1. Pb2ZrTiO6 (space group P4mm): r2SCAN with HSE06 band edges (remark: only lower bounds) p-type doping limit above the VBM 0.94 eV, n-type doping limit below the CBM 0.91 eV
2. sillenite Bi12TiO20, tin substitutional on bismuth: HSE06 ε(+/−) − Ev 2.15 eV, Ec − ε(+/−) 1.38 eV
3. rhombohedral CdInAsS (space group R3m, no. 160), sulfur vacancy: HSE06 ε(2+/0) − Ev 0.47 eV, Ec − ε(2+/0) 0.45 eV
4. bixbyite In2O3 (space group Ia-3), Mg on In's site next to a vacancy of O: HSE06 ε(2+/+) − Ev 0.17 eV, Ec − ε(2+/+) 2.43 eV
5. (0001) hexagonal PuPt5 surface (space group P6/mmm, no. 191), 3 Pt termination above PuPt2 and, on the other side, PuPt2 termination above 3 Pt: r2SCAN average surface energy 1.88 J/m^2, average of the principal surface stresses (mean of both faces, tension positive) 2.5 N/m
6. hexagonal Ba3(BO3)As (space group P63/mmc, no. 194), carbon substitutional on arsenic: HSE06 ε(2+/+) − Ev 0.15 eV, Ec − ε(2+/+) 2.14 eV, ε(+/0) − Ev 0.81 eV, Ec − ε(+/0) 1.48 eV, ε(0/−) − Ev 1.35 eV, Ec − ε(0/−) 0.95 eV
7. orthorhombic Lu2Mo3O12, molybdenum antisite on the lutetium site: r2SCAN with HSE06 band edges number of singly occupied orbitals in the +3 charge state 0.00, number of singly occupied orbitals in the +2 charge state 1, number of singly occupied orbitals in the +1 charge state 2, number of singly occupied orbitals in the 0 charge state 3
8. spinel Ni2GeO4, neutral oxygen vacancy, O-rich: r2SCAN+U formation energy E_f 4.4 eV
9. cubic K4GeSe4 (space group P-43n, no. 218), selenium vacancy, site 24i at 0.1 0.35 0.61: r2SCAN+rVV10 with HSE06 band edges (remark: further charges may be stable) PL band width W(300 K) for electron capture by the +1 state 0.50 eV
10. (130) orthorhombic Rb2SnAs2 surface (space group Ibam, no. 72), Rb termination above half a plane of As and As, from the bulk band edges: r2SCAN+rVV10 VBM depth below vacuum 2.6 eV
11. ErPtSb (space group F-43m), (311) surface, ending in Pt over Sb, from the bulk band edges: HSE06 (remark: 4f levels left out) electron affinity χ 3.8 eV
12. (1110) tetragonal ordered Mg0.2Hg0.8Te surface (space group I-4m2, no. 119), MgHg4Te5 termination above MgHg4Te5, from the bulk band edges: r2SCAN+rVV10 VBM depth below vacuum 5.2 eV
13. monoclinic Cu2O(SO4) (space group C2/m, no. 12), (001) facet, O termination above S: r2SCAN outward displacement of the outermost O atoms relative to the slab centre 0.09 angstrom
14. LaV0.25As0.75O4 (space group P21/c, no. 14), random alloy: r2SCAN mixing energy -0.1 meV/atom, interaction parameter Ω -0.002 eV per shared site, crystal density 5.41 g/cm³, relative excess volume V^E/V_Vegard 0.0 %
15. orthorhombic KCa4(BO3)3 (space group Ama2, no. 40), oxygen vacancy, site 4b at 0.25 0.03 0.59, in the growth that favours it most: r2SCAN with HSE06 band edges (remark: further charges may be stable) defect formation enthalpy with the Fermi energy at midgap 0.67 eV
16. (10-10) hexagonal MnRhAs surface (space group P-62m, no. 189), Mn termination above As: r2SCAN γ_surf 1.3 J/m^2
17. trigonal Ge3N4 (space group P31c, no. 159), germanium self-interstitial: DD-RSH-CAM ε(0/2−) − Ev 4.16 eV, Ec − ε(0/2−) 0.36 eV
18. AlN, magnesium substitutional on aluminum paired with a boron substitutional on aluminum: r2SCAN binding energy Eb for (B_Al-Mg_Al)^{•} formed from B_Al^{•} + Mg_Al^{×} (isolated defects minus complex) 0.51 eV, binding energy Eb for (B_Al-Mg_Al)^{×} formed from B_Al^{×} + Mg_Al^{×} (isolated defects minus complex) 0.70 eV, binding energy Eb for (B_Al-Mg_Al)′ formed from B_Al^{×} + Mg_Al′ (isolated defects minus complex) 0.12 eV
19. pyrochlore Tm2Ti2O7, hydrogen interstitial, in the growth that favours it most: r2SCAN with HSE06 band edges (remark: further charges may be stable) formation energy at the VBM for charge state +1 -1.78 eV, formation energy at the VBM for charge state 0 1.95 eV, formation energy at the VBM for charge state -1 4.81 eV
20. orthorhombic ordered Cd0.75Zn0.25O (space group Pmn21, no. 31), self-trapped electron: r2SCAN (remark: no self-trapped carrier was found) self-trapping energy 0.00 eV
21. rhombohedral ordered LiTa0.75Nb0.25O3 (space group R3, no. 146), lithium vacancy, site 3a at 0 0 0.5, in the growth that favours it most: r2SCAN with HSE06 band edges defect formation enthalpy with the Fermi energy at midgap 0.55 eV
22. (110) cubic ordered In0.75Al1.25O3 surface (space group Ia-3d, no. 230), half a plane of Al termination above O, from the bulk band edges: HSE06 electron affinity χ 4.2 eV
23. Sr2ScO3I (space group P4/nmm): r2SCAN+rVV10 distance to the convex hull 0.0 meV/atom, cohesive energy (E_coh) 5.75 eV atom⁻¹, crystal density 4.84 g/cm³, formation energy E_f calculated with spin–orbit coupling (SOC) -3.164 eV atom⁻¹
24. (100) orthorhombic CsBeAsO4 surface (space group Pna21, no. 33), half a plane of Cs2O2 termination above BeAs, 2 O, O, O, 2 O, BeAs and Cs2O2, from the bulk band edges: HSE06 VBM depth below vacuum 6.7 eV
25. monoclinic HfO2, copper diffusing interstitially, charge state +1: RPA+ on HSE06's orbitals (remark: this method missed its lab check) hopping barrier within the (1 0 0) plane 2.04 eV
26. cubic Bi12SnO20 (space group I23, no. 197), manganese substitutional on tin: r2SCAN with HSE06 band edges (remark: Its formation energy is below zero at every Fermi level, so either the crystal takes up this defect in bulk, or a competing phase that would limit it isn't listed) number of singly occupied orbitals in the +3 charge state 0.00, number of singly occupied orbitals in the +2 charge state 1, number of singly occupied orbitals in the +1 charge state 2, number of singly occupied orbitals in the -2 charge state 5
27. CuBO2 (space group I-42d), interstitial H: HSE06 ε(+/0) − Ev 1.66 eV, Ec − ε(+/0) 1.24 eV, ε(0/−) − Ev 1.96 eV, Ec − ε(0/−) 0.94 eV
28. (10-1) monoclinic CsWCl6 surface (space group C2/c, no. 15), Cl termination above Cl and Cl, from the bulk band edges: HSE06 electron affinity χ 5.3 eV
29. CrAsO4 (space group Pnma), (010) surface, ending in half a plane of Cr over O, from the bulk band edges: HSE06 electron affinity χ 3.0 eV
30. tetragonal Cu2HgSnTe4 (space group I-42m, no. 121), magnesium substitutional on copper: HSE06 (remark: further charges may be stable) ε(+/0) − Ev 0.39 eV, Ec − ε(+/0) 0.00 eV
31. triclinic SnSO4 (space group P-1, no. 2): r2SCAN+rVV10 E_exf 23.4 meV Å⁻², E_exf per atom 64 meV/atom, exfoliation energy without layer relaxation 29.4 meV Å⁻²
32. tetragonal LaRu2Al2B (space group P4/mmm, no. 123), neutral aluminum vacancy, Al-rich: r2SCAN unrelaxed defect formation energy 3.14 eV, ΔM_tot 0.0 Bohr magnetons